Relaxed structures from a DFT study of the etch step (*Si)SiBr3 + HF(g) → *SiH + SiBr3F(g) (HF breaking the last Si-Si back bond; once the site has reacted with 2 Br2) on Si(100)-(2×1), with one Br on each dimer atom

They can include metastable forms, forms that only their symmetry keeps from distorting, and reference structures, such as a clean host or a free molecule. Many lattices were held, and may come from another functional. Learned potentials proposed many of the starting structures, and made any amorphous part.

A slab (12 Br, 16 H and 56 Si atoms), relaxed in r2SCAN+rVV10 with the first 32 atoms held:
84
Lattice="10.8715 0 0 0 10.8715 0 0 0 27.5" pbc="T T F"
H 0.81 0.81 6
H 6.24 0.8 6
H 1.91 1.91 6
H 7.35 1.91 6
H 3.52 3.52 6
H 8.96 3.52 6
H 4.63 4.63 6
H 10.07 4.63 6
H 0.8 6.24 6
H 6.24 6.24 6
H 1.91 7.35 6
H 7.35 7.35 6
H 3.52 8.96 6
H 8.96 8.96 6
H 4.63 10.07 6
H 10.07 10.07 6
Si 0 0 6.93
Si 5.44 0 6.93
Si 2.72 2.72 6.93
Si 8.15 2.72 6.93
Si 0 5.44 6.93
Si 5.44 5.44 6.93
Si 2.72 8.15 6.93
Si 8.15 8.15 6.93
Si 4.08 1.36 8.29
Si 9.51 1.36 8.29
Si 1.36 4.08 8.29
Si 6.79 4.08 8.29
Si 4.08 6.79 8.29
Si 9.51 6.79 8.29
Si 1.36 9.51 8.29
Si 6.79 9.51 8.29
Si 8.131 0.005 9.634
Si 2.703 0.053 9.629
Si 10.869 2.749 9.64
Si 2.694 5.442 9.648
Si 0.03 8.091 9.648
Si 5.431 8.165 9.63
Si 5.44 2.699 9.656
Si 8.181 5.404 9.68
Si 9.49 9.456 10.893
Si 4.113 9.606 10.941
Si 1.342 1.413 10.993
Si 4.01 4.031 10.958
Si 6.749 6.759 10.968
Si 6.816 1.373 11.055
Si 9.605 4.094 11.099
Si 1.358 6.736 11.102
Si 2.741 8.27 12.233
Si 10.806 10.856 12.189
Si 5.351 5.364 12.287
Si 8.166 8.087 12.259
Si 5.454 0.011 12.429
Si 8.237 2.704 12.406
Si 2.668 2.777 12.424
Si 0.085 5.355 12.653
Si 4.175 6.99 13.544
Si 6.847 4.133 13.628
Si 1.299 9.568 13.562
Si 9.516 1.204 13.718
Si 4.008 1.379 13.721
Si 6.879 9.455 13.668
Si 9.48 6.821 13.785
Si 1.394 3.897 14.152
Si 2.247 0.356 14.894
Si 5.428 2.825 14.905
Si 7.62 5.955 14.935
Si 5.967 7.694 14.862
Si 10.425 8.673 14.863
Si 8.646 10.251 14.941
Si 0.429 1.913 15.015
Br 2.439 6.934 15.055
Br 4.628 4.684 15.924
Si 2.028 4.582 16.494
Br 6.404 1.774 16.555
Br 10.701 4.96 16.721
Br 2.958 10.355 16.797
Br 5.285 7.977 16.943
Br 10.338 1.624 17.019
Br 0.123 8.346 16.984
Br 7.707 5.491 17.119
Br 8.061 9.988 17.092
Br 2.581 2.666 17.535
Br 2.64 5.934 18.259

A slab (12 Br, 1 F, 17 H and 56 Si atoms), relaxed in r2SCAN+rVV10 with the first 32 atoms held:
86
Lattice="10.8715 0 0 0 10.8715 0 0 0 27.5" pbc="T T F"
H 0.81 0.81 6
H 6.24 0.8 6
H 1.91 1.91 6
H 7.35 1.91 6
H 3.52 3.52 6
H 8.96 3.52 6
H 4.63 4.63 6
H 10.07 4.63 6
H 0.8 6.24 6
H 6.24 6.24 6
H 1.91 7.35 6
H 7.35 7.35 6
H 3.52 8.96 6
H 8.96 8.96 6
H 4.63 10.07 6
H 10.07 10.07 6
Si 0 0 6.93
Si 5.44 0 6.93
Si 2.72 2.72 6.93
Si 8.15 2.72 6.93
Si 0 5.44 6.93
Si 5.44 5.44 6.93
Si 2.72 8.15 6.93
Si 8.15 8.15 6.93
Si 4.08 1.36 8.29
Si 9.51 1.36 8.29
Si 1.36 4.08 8.29
Si 6.79 4.08 8.29
Si 4.08 6.79 8.29
Si 9.51 6.79 8.29
Si 1.36 9.51 8.29
Si 6.79 9.51 8.29
Si 8.13 0.006 9.633
Si 2.701 0.055 9.628
Si 10.87 2.749 9.641
Si 2.696 5.439 9.65
Si 0.029 8.091 9.647
Si 5.429 8.165 9.628
Si 5.44 2.699 9.656
Si 8.181 5.405 9.679
Si 9.487 9.456 10.89
Si 4.109 9.607 10.938
Si 1.343 1.413 10.999
Si 4.009 4.025 10.963
Si 6.745 6.757 10.964
Si 6.816 1.374 11.055
Si 9.605 4.095 11.098
Si 1.356 6.734 11.101
Si 2.736 8.271 12.228
Si 10.803 10.855 12.189
Si 5.348 5.365 12.286
Si 8.161 8.088 12.251
Si 5.453 0.008 12.426
Si 8.237 2.707 12.406
Si 2.67 2.772 12.437
Si 0.083 5.354 12.654
Si 4.163 6.989 13.54
Si 6.848 4.138 13.626
Si 1.293 9.562 13.561
Si 9.51 1.202 13.717
Si 4.021 1.375 13.734
Si 6.877 9.454 13.661
Si 9.472 6.823 13.776
Si 1.388 3.892 14.162
Si 2.244 0.353 14.883
Si 5.434 2.836 14.91
Si 7.613 5.964 14.935
Si 5.956 7.697 14.852
Si 10.413 8.669 14.862
Si 8.639 10.251 14.941
Si 0.425 1.903 15.015
Br 2.425 6.931 15.046
Br 4.617 4.696 15.907
Si 2.01 4.557 16.511
Br 6.43 1.826 16.574
Br 10.678 4.903 16.738
Br 2.859 10.313 16.819
Br 5.269 7.994 16.928
Br 10.377 1.562 17.028
Br 0.07 8.295 16.984
Br 7.697 5.522 17.122
Br 8.032 10.001 17.079
Br 2.609 2.65 17.543
Br 2.62 5.927 18.249
H 4.86 10.868 18.184
F 5.301 10.775 18.996

A slab (12 Br, 1 F, 17 H and 56 Si atoms), relaxed in r2SCAN+rVV10 with the first 32 atoms held:
86
Lattice="10.8715 0 0 0 10.8715 0 0 0 27.5" pbc="T T F"
H 0.81 0.81 6
H 6.24 0.8 6
H 1.91 1.91 6
H 7.35 1.91 6
H 3.52 3.52 6
H 8.96 3.52 6
H 4.63 4.63 6
H 10.07 4.63 6
H 0.8 6.24 6
H 6.24 6.24 6
H 1.91 7.35 6
H 7.35 7.35 6
H 3.52 8.96 6
H 8.96 8.96 6
H 4.63 10.07 6
H 10.07 10.07 6
Si 0 0 6.93
Si 5.44 0 6.93
Si 2.72 2.72 6.93
Si 8.15 2.72 6.93
Si 0 5.44 6.93
Si 5.44 5.44 6.93
Si 2.72 8.15 6.93
Si 8.15 8.15 6.93
Si 4.08 1.36 8.29
Si 9.51 1.36 8.29
Si 1.36 4.08 8.29
Si 6.79 4.08 8.29
Si 4.08 6.79 8.29
Si 9.51 6.79 8.29
Si 1.36 9.51 8.29
Si 6.79 9.51 8.29
Si 2.735 0.003 9.641
Si 10.856 2.732 9.64
Si 8.148 5.419 9.645
Si 2.696 5.462 9.638
Si 0.017 8.129 9.645
Si 5.418 8.173 9.644
Si 8.133 0.014 9.654
Si 5.474 2.682 9.651
Si 4.082 4.077 10.896
Si 9.519 9.512 10.936
Si 1.364 1.374 10.954
Si 9.469 4.041 11.036
Si 6.777 6.799 10.958
Si 4.121 9.566 11.043
Si 6.808 1.349 11.111
Si 1.365 6.795 11.074
Si 10.862 0.019 12.262
Si 2.768 2.747 12.263
Si 5.41 5.395 12.264
Si 8.152 8.158 12.262
Si 10.824 5.393 12.391
Si 2.736 8.245 12.388
Si 5.459 0.001 12.534
Si 8.187 2.677 12.515
Si 1.146 3.753 13.573
Si 4.166 6.851 13.612
Si 6.743 4.135 13.727
Si 9.454 6.812 13.676
Si 1.346 9.626 13.697
Si 9.67 1.311 13.821
Si 3.977 1.424 13.764
Si 6.921 9.445 13.812
Br 2.493 5.741 14.814
Si 10.512 8.532 14.847
Si 7.679 5.912 14.941
Si 2.123 0.605 14.969
Si 5.963 7.62 14.976
Si 8.845 10.253 15.006
Si 5.318 2.839 15.08
Si 0.426 2.313 15.243
Br 6.674 1.457 16.182
Br 4.388 3.878 16.811
Br 0.346 7.812 16.835
Br 2.802 0.01 17.021
Br 8.244 5.281 16.993
Br 5.387 8.086 17.058
Br 8.816 10.356 17.257
H 5.526 0.374 18.205
Br 0.874 4.152 18.394
F 5.45 10.829 19.031
Br 2.795 6.967 19.521
Si 1.744 5.145 20.158
Br 3.172 3.784 21.109
Br 0.144 5.677 21.557

A slab (12 Br, 1 F, 17 H and 56 Si atoms), relaxed in r2SCAN+rVV10 with the first 32 atoms held:
86
Lattice="10.8715 0 0 0 10.8715 0 0 0 27.5" pbc="T T F"
H 0.81 0.81 6
H 6.24 0.8 6
H 1.91 1.91 6
H 7.35 1.91 6
H 3.52 3.52 6
H 8.96 3.52 6
H 4.63 4.63 6
H 10.07 4.63 6
H 0.8 6.24 6
H 6.24 6.24 6
H 1.91 7.35 6
H 7.35 7.35 6
H 3.52 8.96 6
H 8.96 8.96 6
H 4.63 10.07 6
H 10.07 10.07 6
Si 0 0 6.93
Si 5.44 0 6.93
Si 2.72 2.72 6.93
Si 8.15 2.72 6.93
Si 0 5.44 6.93
Si 5.44 5.44 6.93
Si 2.72 8.15 6.93
Si 8.15 8.15 6.93
Si 4.08 1.36 8.29
Si 9.51 1.36 8.29
Si 1.36 4.08 8.29
Si 6.79 4.08 8.29
Si 4.08 6.79 8.29
Si 9.51 6.79 8.29
Si 1.36 9.51 8.29
Si 6.79 9.51 8.29
Si 8.137 0.013 9.649
Si 5.472 2.701 9.643
Si 10.814 2.76 9.647
Si 2.694 5.452 9.643
Si 5.416 8.173 9.636
Si 2.736 10.854 9.599
Si 8.176 5.416 9.693
Si 0.026 8.125 9.653
Si 1.297 1.305 10.841
Si 4.058 4.049 10.909
Si 9.501 9.49 10.934
Si 6.744 6.791 10.965
Si 4.1 9.564 11.015
Si 6.827 1.38 11.079
Si 1.378 6.794 11.092
Si 9.552 4.105 11.175
Si 2.727 2.561 12.111
Si 10.834 0.016 12.245
Si 5.3 5.467 12.29
Si 8.19 8.088 12.262
Si 2.709 8.27 12.389
Si 5.495 10.848 12.441
Si 8.096 2.769 12.539
Si 0.185 5.385 12.603
Si 3.969 1.292 13.644
Si 9.645 1.403 13.741
Si 4.149 7.005 13.724
Si 6.965 9.487 13.702
Si 1.228 9.552 13.713
Si 1.85 3.909 13.756
Si 6.504 4.14 13.766
Si 9.466 6.774 13.775
Si 4.363 3.361 14.648
Si 2.207 0.421 14.915
Si 0.666 2.255 14.938
Si 7.586 5.884 14.941
Si 8.715 10.463 14.928
Si 6.038 7.735 14.952
Si 10.313 8.642 14.968
Br 2.692 6.483 15.396
Br 8.02 0.23 16.945
Br 4.462 3.411 16.876
Br 0.203 2.86 17.025
Br 8.066 5.295 17.032
Br 2.836 10.75 16.977
Br 5.529 8.163 17.072
Br 10.779 8.179 17.089
F 1.938 5.767 18.343
H 2.862 5.764 18.456
Br 4.813 5.565 19.973
Br 2.626 2.733 20.156
Si 3.426 4.431 21.28
Br 1.807 5.751 21.922
Br 4.554 3.721 23.018

A slab (12 Br, 1 F, 17 H and 56 Si atoms), relaxed in r2SCAN+rVV10 with the first 32 atoms held:
86
Lattice="10.8715 0 0 0 10.8715 0 0 0 27.5" pbc="T T F"
H 0.81 0.81 6
H 6.24 0.8 6
H 1.91 1.91 6
H 7.35 1.91 6
H 3.52 3.52 6
H 8.96 3.52 6
H 4.63 4.63 6
H 10.07 4.63 6
H 0.8 6.24 6
H 6.24 6.24 6
H 1.91 7.35 6
H 7.35 7.35 6
H 3.52 8.96 6
H 8.96 8.96 6
H 4.63 10.07 6
H 10.07 10.07 6
Si 0 0 6.93
Si 5.44 0 6.93
Si 2.72 2.72 6.93
Si 8.15 2.72 6.93
Si 0 5.44 6.93
Si 5.44 5.44 6.93
Si 2.72 8.15 6.93
Si 8.15 8.15 6.93
Si 4.08 1.36 8.29
Si 9.51 1.36 8.29
Si 1.36 4.08 8.29
Si 6.79 4.08 8.29
Si 4.08 6.79 8.29
Si 9.51 6.79 8.29
Si 1.36 9.51 8.29
Si 6.79 9.51 8.29
Si 8.136 0.015 9.65
Si 10.848 2.734 9.635
Si 2.7 5.456 9.64
Si 0.026 8.13 9.645
Si 5.425 8.159 9.644
Si 2.741 10.86 9.617
Si 5.466 2.701 9.654
Si 8.133 5.426 9.677
Si 1.342 1.327 10.904
Si 4.063 4.069 10.926
Si 9.508 9.494 10.932
Si 6.72 6.777 11.018
Si 4.128 9.564 11.013
Si 6.813 1.365 11.087
Si 9.502 4.066 11.053
Si 1.385 6.805 11.069
Si 2.722 2.669 12.194
Si 8.156 8.139 12.27
Si 10.864 10.86 12.262
Si 0.005 5.409 12.414
Si 5.305 5.406 12.379
Si 2.772 8.245 12.373
Si 8.171 2.713 12.492
Si 5.484 10.86 12.485
Si 1.384 3.932 13.604
Si 3.995 1.386 13.685
Si 6.728 4.136 13.738
Si 9.47 6.799 13.69
Si 1.339 9.564 13.696
Si 9.6 1.283 13.777
Si 4.197 7.015 13.77
Si 6.986 9.514 13.785
H 2.35 4.672 14.431
Si 2.214 0.488 14.938
Si 0.533 2.218 14.927
Si 7.679 5.917 14.948
Si 10.466 8.537 14.88
Si 5.283 2.807 15.02
Si 6.095 7.733 14.964
Si 8.851 10.299 15.008
Br 2.747 6.87 15.488
Br 6.502 1.447 16.262
Br 4.107 3.926 16.518
Br 0.127 2.938 16.99
Br 8.056 5.277 17.042
Br 10.865 7.798 16.953
Br 2.735 10.832 17.033
Br 5.653 8.251 17.078
Br 8.876 10.56 17.239
F 2.269 5.376 18.475
Si 1.972 5.998 19.898
Br 2.626 8.078 19.864
Br 10.693 5.841 20.238
Br 3.089 4.846 21.375

A slab (12 Br, 1 F, 17 H and 56 Si atoms), relaxed in r2SCAN+rVV10 with the first 32 atoms held:
86
Lattice="10.8715 0 0 0 10.8715 0 0 0 27.5" pbc="T T F"
H 0.81 0.81 6
H 6.24 0.8 6
H 1.91 1.91 6
H 7.35 1.91 6
H 3.52 3.52 6
H 8.96 3.52 6
H 4.63 4.63 6
H 10.07 4.63 6
H 0.8 6.24 6
H 6.24 6.24 6
H 1.91 7.35 6
H 7.35 7.35 6
H 3.52 8.96 6
H 8.96 8.96 6
H 4.63 10.07 6
H 10.07 10.07 6
Si 0 0 6.93
Si 5.44 0 6.93
Si 2.72 2.72 6.93
Si 8.15 2.72 6.93
Si 0 5.44 6.93
Si 5.44 5.44 6.93
Si 2.72 8.15 6.93
Si 8.15 8.15 6.93
Si 4.08 1.36 8.29
Si 9.51 1.36 8.29
Si 1.36 4.08 8.29
Si 6.79 4.08 8.29
Si 4.08 6.79 8.29
Si 9.51 6.79 8.29
Si 1.36 9.51 8.29
Si 6.79 9.51 8.29
Si 8.131 0.005 9.634
Si 2.704 0.051 9.628
Si 10.868 2.75 9.639
Si 2.694 5.443 9.647
Si 0.03 8.092 9.647
Si 5.431 8.164 9.632
Si 5.44 2.699 9.656
Si 8.179 5.405 9.679
Si 9.49 9.457 10.893
Si 4.112 9.604 10.943
Si 1.343 1.413 10.99
Si 4.011 4.034 10.957
Si 6.75 6.759 10.971
Si 6.815 1.372 11.055
Si 9.603 4.095 11.097
Si 1.36 6.739 11.102
Si 2.741 8.27 12.24
Si 10.807 10.858 12.186
Si 5.352 5.363 12.29
Si 8.167 8.091 12.26
Si 5.452 0.01 12.431
Si 8.236 2.704 12.404
Si 2.669 2.777 12.418
Si 0.082 5.36 12.646
Si 6.848 4.13 13.63
Si 4.178 6.991 13.553
Si 1.298 9.573 13.563
Si 9.517 1.206 13.715
Si 4.007 1.382 13.72
Si 6.878 9.455 13.671
Si 9.483 6.824 13.786
Si 1.389 3.897 14.132
Si 2.245 0.362 14.895
Si 5.43 2.819 14.913
Si 7.63 5.947 14.936
Si 5.977 7.689 14.868
Si 10.424 8.68 14.864
Si 8.644 10.258 14.941
Si 0.424 1.921 15.015
Br 2.44 6.947 15.073
Br 4.619 4.704 15.888
Si 2.045 4.593 16.455
Br 6.363 1.791 16.594
Br 10.731 5.005 16.726
Br 2.985 10.365 16.79
Br 10.328 1.672 17.019
Br 5.311 7.968 16.957
Br 0.129 8.384 16.989
Br 7.708 5.443 17.103
Br 8.066 10.017 17.092
Br 2.59 2.684 17.512
Br 2.656 5.943 18.285
H 4.545 4.789 18.992
F 5.358 4.363 19.172

A slab (12 Br, 1 F, 17 H and 56 Si atoms), relaxed in r2SCAN+rVV10 with the first 32 atoms held:
86
Lattice="10.8715 0 0 0 10.8715 0 0 0 27.5" pbc="T T F"
H 0.81 0.81 6
H 6.24 0.8 6
H 1.91 1.91 6
H 7.35 1.91 6
H 3.52 3.52 6
H 8.96 3.52 6
H 4.63 4.63 6
H 10.07 4.63 6
H 0.8 6.24 6
H 6.24 6.24 6
H 1.91 7.35 6
H 7.35 7.35 6
H 3.52 8.96 6
H 8.96 8.96 6
H 4.63 10.07 6
H 10.07 10.07 6
Si 0 0 6.93
Si 5.44 0 6.93
Si 2.72 2.72 6.93
Si 8.15 2.72 6.93
Si 0 5.44 6.93
Si 5.44 5.44 6.93
Si 2.72 8.15 6.93
Si 8.15 8.15 6.93
Si 4.08 1.36 8.29
Si 9.51 1.36 8.29
Si 1.36 4.08 8.29
Si 6.79 4.08 8.29
Si 4.08 6.79 8.29
Si 9.51 6.79 8.29
Si 1.36 9.51 8.29
Si 6.79 9.51 8.29
Si 8.131 0.005 9.634
Si 2.704 0.051 9.628
Si 10.868 2.75 9.639
Si 2.694 5.443 9.647
Si 0.029 8.093 9.647
Si 5.431 8.164 9.632
Si 5.44 2.7 9.656
Si 8.179 5.406 9.679
Si 9.49 9.458 10.893
Si 4.112 9.604 10.944
Si 1.343 1.412 10.989
Si 4.01 4.034 10.957
Si 6.75 6.76 10.971
Si 6.815 1.372 11.055
Si 9.603 4.096 11.097
Si 1.359 6.739 11.101
Si 2.741 8.27 12.24
Si 10.808 10.858 12.188
Si 5.351 5.364 12.289
Si 8.167 8.091 12.261
Si 5.452 0.01 12.431
Si 8.235 2.705 12.404
Si 2.668 2.776 12.417
Si 0.082 5.361 12.646
Si 6.846 4.132 13.629
Si 4.178 6.991 13.553
Si 1.298 9.573 13.565
Si 9.516 1.207 13.714
Si 4.006 1.382 13.72
Si 6.878 9.456 13.671
Si 9.482 6.824 13.786
Si 1.389 3.897 14.132
Si 2.245 0.363 14.896
Si 5.428 2.821 14.911
Si 7.629 5.948 14.938
Si 5.977 7.689 14.868
Si 10.423 8.679 14.866
Si 8.645 10.258 14.941
Si 0.423 1.921 15.014
Br 2.441 6.945 15.073
Br 4.621 4.702 15.897
Si 2.044 4.595 16.455
Br 6.369 1.785 16.583
Br 10.73 5.009 16.721
Br 2.98 10.374 16.796
Br 10.326 1.675 17.017
Br 5.31 7.973 16.954
Br 0.129 8.384 16.99
Br 7.706 5.445 17.104
Br 8.067 10.016 17.093
Br 2.586 2.69 17.522
Br 2.657 5.945 18.285
H 4.547 4.806 19.012
F 5.362 4.395 19.216

A slab (12 Br, 1 F, 17 H and 56 Si atoms), relaxed in r2SCAN+rVV10 with the first 32 atoms held:
86
Lattice="10.8715 0 0 0 10.8715 0 0 0 27.5" pbc="T T F"
H 0.81 0.81 6
H 6.24 0.8 6
H 1.91 1.91 6
H 7.35 1.91 6
H 3.52 3.52 6
H 8.96 3.52 6
H 4.63 4.63 6
H 10.07 4.63 6
H 0.8 6.24 6
H 6.24 6.24 6
H 1.91 7.35 6
H 7.35 7.35 6
H 3.52 8.96 6
H 8.96 8.96 6
H 4.63 10.07 6
H 10.07 10.07 6
Si 0 0 6.93
Si 5.44 0 6.93
Si 2.72 2.72 6.93
Si 8.15 2.72 6.93
Si 0 5.44 6.93
Si 5.44 5.44 6.93
Si 2.72 8.15 6.93
Si 8.15 8.15 6.93
Si 4.08 1.36 8.29
Si 9.51 1.36 8.29
Si 1.36 4.08 8.29
Si 6.79 4.08 8.29
Si 4.08 6.79 8.29
Si 9.51 6.79 8.29
Si 1.36 9.51 8.29
Si 6.79 9.51 8.29
Si 8.131 0.005 9.634
Si 2.703 0.053 9.628
Si 10.868 2.75 9.639
Si 2.694 5.443 9.648
Si 0.03 8.091 9.648
Si 5.431 8.164 9.63
Si 5.44 2.699 9.656
Si 8.181 5.405 9.68
Si 9.49 9.456 10.893
Si 4.113 9.606 10.94
Si 1.343 1.414 10.991
Si 4.01 4.032 10.958
Si 6.75 6.759 10.969
Si 6.816 1.373 11.055
Si 9.605 4.095 11.1
Si 1.358 6.737 11.103
Si 2.742 8.271 12.233
Si 10.808 10.857 12.186
Si 5.352 5.363 12.288
Si 8.167 8.089 12.26
Si 5.454 0.01 12.429
Si 8.237 2.704 12.407
Si 2.666 2.779 12.422
Si 0.084 5.357 12.654
Si 4.179 6.991 13.543
Si 6.847 4.133 13.631
Si 1.298 9.569 13.561
Si 9.517 1.203 13.716
Si 4.005 1.379 13.717
Si 6.88 9.455 13.669
Si 9.479 6.821 13.787
Si 1.392 3.895 14.151
Si 2.245 0.358 14.893
Si 5.427 2.821 14.904
Si 7.619 5.954 14.94
Si 5.97 7.694 14.865
Si 10.425 8.674 14.863
Si 8.647 10.252 14.942
Si 0.424 1.916 15.016
Br 2.442 6.937 15.055
Br 4.625 4.675 15.937
Si 2.029 4.619 16.485
Br 6.395 1.764 16.554
Br 10.702 4.981 16.7
Br 2.974 10.38 16.8
Br 5.288 7.98 16.945
Br 10.329 1.648 17.017
Br 0.135 8.364 16.982
Br 7.709 5.479 17.119
Br 8.07 9.992 17.093
Br 2.566 2.696 17.583
Br 2.632 5.958 18.259
H 0.905 3.196 19.322
F 0.207 3.379 19.909

A slab (12 Br, 1 F, 17 H and 56 Si atoms), relaxed in r2SCAN+rVV10 with the first 32 atoms held:
86
Lattice="10.8715 0 0 0 10.8715 0 0 0 27.5" pbc="T T F"
H 0.81 0.81 6
H 6.24 0.8 6
H 1.91 1.91 6
H 7.35 1.91 6
H 3.52 3.52 6
H 8.96 3.52 6
H 4.63 4.63 6
H 10.07 4.63 6
H 0.8 6.24 6
H 6.24 6.24 6
H 1.91 7.35 6
H 7.35 7.35 6
H 3.52 8.96 6
H 8.96 8.96 6
H 4.63 10.07 6
H 10.07 10.07 6
Si 0 0 6.93
Si 5.44 0 6.93
Si 2.72 2.72 6.93
Si 8.15 2.72 6.93
Si 0 5.44 6.93
Si 5.44 5.44 6.93
Si 2.72 8.15 6.93
Si 8.15 8.15 6.93
Si 4.08 1.36 8.29
Si 9.51 1.36 8.29
Si 1.36 4.08 8.29
Si 6.79 4.08 8.29
Si 4.08 6.79 8.29
Si 9.51 6.79 8.29
Si 1.36 9.51 8.29
Si 6.79 9.51 8.29
Si 8.131 0.005 9.634
Si 2.703 0.053 9.628
Si 10.868 2.75 9.639
Si 2.694 5.442 9.647
Si 0.03 8.091 9.648
Si 5.431 8.164 9.63
Si 5.439 2.7 9.657
Si 8.181 5.405 9.68
Si 9.489 9.456 10.892
Si 4.113 9.607 10.939
Si 1.342 1.415 10.992
Si 4.009 4.032 10.958
Si 6.749 6.758 10.969
Si 6.816 1.374 11.055
Si 9.605 4.095 11.101
Si 1.358 6.736 11.102
Si 2.743 8.27 12.23
Si 10.807 10.857 12.185
Si 5.351 5.364 12.288
Si 8.166 8.088 12.26
Si 5.453 0.011 12.429
Si 8.236 2.705 12.407
Si 2.665 2.781 12.423
Si 0.085 5.356 12.655
Si 4.177 6.992 13.544
Si 6.845 4.133 13.631
Si 1.298 9.565 13.557
Si 9.515 1.201 13.716
Si 4.006 1.383 13.715
Si 6.879 9.455 13.668
Si 9.479 6.82 13.787
Si 1.398 3.904 14.158
Si 2.248 0.354 14.886
Si 5.423 2.825 14.905
Si 7.618 5.954 14.939
Si 5.968 7.694 14.864
Si 10.428 8.67 14.863
Si 8.647 10.247 14.941
Si 0.432 1.916 15.004
Br 2.444 6.936 15.051
Br 4.624 4.677 15.934
Br 6.393 1.756 16.547
Si 2.023 4.585 16.514
Br 10.697 4.977 16.715
Br 2.966 10.366 16.79
Br 5.291 7.984 16.943
Br 10.31 1.662 17.017
Br 0.134 8.363 16.983
Br 7.703 5.487 17.121
Br 8.076 9.993 17.096
Br 2.564 2.67 17.563
Br 2.638 5.948 18.256
H 0.626 0.132 18.608
F 0.819 10.622 19.433

A slab (9 Br, 17 H and 55 Si atoms), relaxed in r2SCAN+rVV10 with the first 32 atoms held:
81
Lattice="10.8715 0 0 0 10.8715 0 0 0 27.5" pbc="T T F"
H 0.81 0.81 6
H 6.24 0.8 6
H 1.91 1.91 6
H 7.35 1.91 6
H 3.52 3.52 6
H 8.96 3.52 6
H 4.63 4.63 6
H 10.07 4.63 6
H 0.8 6.24 6
H 6.24 6.24 6
H 1.91 7.35 6
H 7.35 7.35 6
H 3.52 8.96 6
H 8.96 8.96 6
H 4.63 10.07 6
H 10.07 10.07 6
Si 0 0 6.93
Si 5.44 0 6.93
Si 2.72 2.72 6.93
Si 8.15 2.72 6.93
Si 0 5.44 6.93
Si 5.44 5.44 6.93
Si 2.72 8.15 6.93
Si 8.15 8.15 6.93
Si 4.08 1.36 8.29
Si 9.51 1.36 8.29
Si 1.36 4.08 8.29
Si 6.79 4.08 8.29
Si 4.08 6.79 8.29
Si 9.51 6.79 8.29
Si 1.36 9.51 8.29
Si 6.79 9.51 8.29
Si 8.137 0.014 9.649
Si 10.849 2.734 9.636
Si 2.701 5.455 9.639
Si 0.026 8.129 9.645
Si 5.426 8.159 9.644
Si 2.742 10.859 9.616
Si 5.467 2.699 9.653
Si 8.134 5.425 9.676
Si 1.341 1.323 10.903
Si 4.063 4.068 10.924
Si 9.506 9.493 10.932
Si 6.723 6.776 11.017
Si 4.129 9.564 11.013
Si 6.813 1.364 11.088
Si 9.501 4.065 11.055
Si 1.384 6.803 11.068
Si 2.723 2.667 12.19
Si 8.157 8.137 12.274
Si 10.863 10.858 12.263
Si 0.006 5.408 12.416
Si 5.307 5.404 12.376
Si 2.771 8.243 12.371
Si 8.169 2.711 12.496
Si 5.485 10.859 12.488
Si 1.383 3.925 13.601
Si 3.993 1.386 13.685
Si 6.724 4.136 13.74
Si 9.47 6.796 13.695
Si 1.336 9.559 13.698
Si 9.597 1.278 13.779
Si 4.196 7.009 13.765
Si 6.983 9.51 13.789
H 2.355 4.659 14.427
Si 2.215 0.482 14.937
Si 0.533 2.211 14.924
Si 10.465 8.534 14.89
Si 5.276 2.809 15.026
Si 7.678 5.913 14.95
Si 6.092 7.727 14.965
Si 8.847 10.295 15.012
Br 2.737 6.865 15.479
Br 6.5 1.449 16.26
Br 4.104 3.926 16.536
Br 0.133 2.932 16.989
Br 8.054 5.259 17.038
Br 0.006 7.797 16.962
Br 2.743 10.831 17.029
Br 5.658 8.245 17.077
Br 8.874 10.567 17.242
